A Br atom (bonded to Si) of intact adsorbed SiBr4 on hydroxylated monoclinic HfO2 (-111) facet with 2.3 terminal OH and 2.3 μ-OH groups per nm² (coverage 0.76 per nm²) was studied in r²SCAN on r²SCAN+rVV10 geometries (remark: partly dissociated, with a bond stretched by over 18%; at best metastable, as a reacted form is lower), where its Q_Bader of Br (ground state) equals -0.66 e, its Br Bader charge (core-hole state, incl. hole charge) equals 0.05 e and its ΔN_Bader of the adsorbate (core-hole state minus ground state, overestimates charge transfer) equals 0.19.
A Br atom (bonded to Hf; Br-Hf 2.50 Å; one of 2 alike) of intact adsorbed HfBr4 on a-SiO2 carrying 2.1 trimethylsilyloxy groups and 2.1 OH per square nanometre (coverage 0.69 per nm²) was studied in r²SCAN on r²SCAN+rVV10 geometries (remark: one small patch, and a learned potential made the glass; the surface is metastable, as it has a lower form), where its Q_Bader of Br (ground state) equals -0.58 e, its Br Bader charge (core-hole state, incl. hole charge) equals 0.10 e, its ΔN_Bader of the adsorbate (core-hole state minus ground state, overestimates charge transfer) equals 0.11 and its initial-state ΔBE(Br 3d5/2) range across like atoms (max − min) equals 0.08 eV.
Within r²SCAN on r²SCAN+rVV10 geometries, a Br atom (bonded to Si of the surface; one of 2 alike) of reacted Br2 (split into 2 × Br (on Si)) on Si(111) with a full monolayer of H, one bound to each top Si atom (coverage 0.87 per nm²) (remark: other products may be lower) is found to have a Q_Bader of Br (ground state) of -0.67 e, a Br Bader charge (core-hole state, incl. hole charge) of 0.03 e and a ΔN_Bader of the adsorbate (core-hole state minus ground state, overestimates charge transfer) of 0.29.